When the silver niobium oxide Ag2Nb3O9 in P1 is calculated with r2SCAN, the volume is 13 Å³ per atom. We ran the study of a defect (r²SCAN+rVV10, against HSE06's band edges, with one trapped carrier's self-interaction removed) on N on O's site in (COS)(CO2)7 in P1 and found that its formation energy of the defect with the Fermi level at mid-gap, under growth conditions that favour it is 2.16 eV. We ran r2SCAN on the intermetallic NiCu2Zn2(105) surface in I4/mmm (slab: large) and found that its r2SCAN-calculated hydrogen adsorption energy ΔE_H is -0.58 eV, its CH3 adsorption energy (r2SCAN) is 0.68 eV and its E_ads(H) − E_ads(CH3) (r²SCAN) is -1.26 eV. We ran RPBE on the intermetallic Fe6RuRh(001) surface in Pmma (slab: large) and found that its ΔE_N (RPBE) is -0.50 eV, its ΔE_O (RPBE) is 0.20 eV and its RPBE adsorption energy difference E_ads(N) − E_ads(O) is -0.70 eV. When the thorium cobalt silicide ThCo2Si2 in I4/mmm is calculated with r2SCAN, the shear modulus G is 92 GPa and the E is 231 GPa. When an interstitial sodium atom (Na_i) in AlMg2O2N in I4/mmm is calculated with the study of a defect (r²SCAN, against HSE06's band edges), the formation energy of the defect with the Fermi level at mid-gap, under growth conditions that favour it is 7.89 eV and the formation energy of interstitial Na at mid-gap, referenced to elemental Na is 7.89 eV. When the sodium calcium gold arsenide NaCaAu2As2 in P-3m1 is calculated with r2SCAN, the volume is 23 Å³ per atom. When the (20-21) surface plane of tungsten nitride WN in P63mc is calculated with r2SCAN, the γ_surf is 2.0 J m-2. We ran r2SCAN on the cadmium aluminum oxide Cd2Al2O5 in Cc and found that its ΔH_f is -2.3 eV per atom. We ran HSEsol on the lanthanum silver oxide La3AgO6 in P2/m and found that its ΔH_f is -2.7 eV per atom. When the (0001) surface plane of potassium niobium molybdenum oxide KNb3Mo2O14 in R-3m is calculated with r2SCAN, the γ_surf is 0.1 J m-2. We ran HSE06 on RbTeOF5 in P1 and found that its calculated band gap E_g is 4.9 eV. We ran r²SCAN+rVV10 on the magnesium nickel arsenide MgNiAs in Pnma and found that its net magnetization is 0.0 Bohr magnetons per atom. We ran r2SCAN on TaMo2Sb in P4/nmm and found that its volume is 19 Å³ per atom. We ran r²SCAN+rVV10 on the bismuth oxide BiO in R-3m and found that its volume is 22 Å³ per atom. When Ba2Mg(BO3)2 in R-3m is calculated with r²SCAN+rVV10, the net magnetization is 0.0 Bohr magnetons per atom. We ran r2SCAN on a dilute Cu solute in rock-salt ZrC in Fm-3m and found that its ΔV_rel(Cu) is 9.8 Å³. We ran r²SCAN+rVV10 on the potassium cadmium oxide K2CdO2 in Pbcn and found that its shear modulus G is 18 GPa and its E is 49 GPa. We ran HSEsol on Mg5O4Te in C2 and found that its net magnetization is 0.0 Bohr magnetons per atom. When the neodymium yttrium carbide NdYC in R-3m is calculated with rev-vdW-DF2, the ΔH_f is -0.3 eV per atom. When Co8Ir in I4/mmm is calculated with r2SCAN, the highest magnetic moment on any atom is 2.01 μ_B, the μ_0M is 1.83 T, the Fermi-level spin polarization magnitude is 58 % and the min(E_non-FM) − E_FM is 215 meV per magnetic atom. When Na3TaO4 in I-43m is calculated with HSE06, the ΔH_f is -2.4 eV per atom. We ran BEEF-vdW, on RPBE's structures on the (121) surface plane of copper silicide Cu4Si in I4/m and found that its adsorption energy ΔE_ads of OH calculated with the BEEF-vdW functional is -0.27 eV, its ΔE_ads of Cl* (DFT, BEEF-vdW) is -0.97 eV and its chlorine adsorption energy minus OH adsorption energy calculated with the BEEF-vdW functional is -0.70 eV. When La2SiF2 in P-3m1 is calculated with r²SCAN+rVV10, the net magnetization is 0.0 Bohr magnetons per atom.